| Compound | Case | Method | Remark | Result |
|---|---|---|---|---|
| 2×1-reconstructed Ge(001), otherwise H-terminated | reaction SiH2(g) → SiH2* (addition to dangling bonds; the Si atom bridges the two sites) at the two atoms of one dimer (bare Ge and bare Ge), 2.56 nm² cell | r2SCAN+rVV10 | not checked against measurements; a structure isn't fully relaxed | reaction energy relative to the separated reactants -3.32 eV |
| wurtzite AlN doped with 8.33% Sb on the cation sites | stress-free, one quasi-random Al44Sb4N48 cell | r2SCAN | not checked against measurements | lattice constant a 3.145 Å; unit-cell edge c 5.099 Å |
| amorphous form of Ga2O3 | Ga atom (with a share of the trapped electrons; neighbours O at 1.88, 1.91 and 1.95 Å; nearest metal Ga at 2.44 Å; 3.81 Å from the defect) at interstitial H (charge -1; as a hydroxyl; nearest metals Ga at 2.4 Å, Ga at 2.5 Å, Ga at 2.5 Å, Ga at 2.6 Å and Ga at 2.7 Å) | LAK on r2SCAN geometries | such values missed their lab check; a learned potential made the glass; metals trap two of the electrons, and in HSE06 such forms are almost never as stable as charge +1; includes a lasting rearrangement of the glass; the sign means little, as η is near 1 | ⁷¹Ga quadrupolar coupling constant C_Q -20.3 MHz; η_Q 0.99 |
| amorphous In2O3 | O atom (bonded to 3 In; 2.52 Å from the defect) at interstitial H (charge -1; as H on metal; nearest metals In at 1.9 Å, In at 2.0 Å, In at 2.8 Å, In at 2.8 Å and In at 3.1 Å) | LAK on r2SCAN geometries | such values missed their lab check; a learned potential made the glass; usually not the lowest form at this charge; includes a lasting rearrangement of the glass | ¹⁷O QCC (C_Q) 3.65 MHz |